DFT results

pristine ruthenium (0001) substrate, C atom (in C8H10ORu; bonded to O and Ru, and to 2 Ru of the surface) of reacted RuCpEt(CO)2 (split into C8H10ORu (on Ru) and CO (on Ru)), 0.99 nm⁻² coverage by r²SCAN+rVV10 (remark: other products may be lower) => bond length C-O 1.22 Å, bond length C-Ru 1.93 Å, shortest bond length C-Ru (to the surface) 2.06 Å, longest bond length C-Ru (to the surface) 2.61 Å, height above the adsorbate-free surface's top heavy atom 1.8 Å
splitting of SiCl3CH3* into CH3* and SiCl3* on the NiSi2(111) surface with silicon as the outermost layer by harmonic transition-state theory on RPBE//rev-vdW-DF2 (remark: the reactant is unbound in this method, so this means little) => log10 of the forward rate constant in s⁻¹ (200 °C) -4.2, log10 of the forward rate constant in s⁻¹ (300 °C) -1.2, log10 of the forward rate constant in s⁻¹ (400 °C) 0.9
thermal ALD of MoSi2 on Si-terminated tetragonal MoSi2(112) from MoBr4, then SiH3CH3, doses: 10 Pa for 2 s then 100 Pa for 10 s, with 5 s purges by a mean-field microkinetic model on rev-vdW-DF2 (worse than guessing on published processes) (remark: this model missed its lab check; growth from the precursor alone may be false; some by-products' volatility is assumed; saturation is unsure, as dense layers rebuild the surface; self-limited growth, off the film's composition, with solid C favoured; the amount may depend on the film's assumed reach) => net Mo growth per cycle (300 °C) 1.3 atoms/nm², net Si growth per cycle (300 °C) 0.65 atoms/nm²
reaction MoOCl4(g) + 3 HCOOH(g) → Mo(s) + 3 CO2(g) + 4 HCl(g) + H2O(g) by ωB97M-V with measured sublimation enthalpies (remark: this method missed its lab check) => reaction enthalpy at 298 K -1.50 eV